Calculated properties

- triclinic Ag2NbAsO6 (space group P-1, no. 2): r2SCAN static dielectric constant 13.4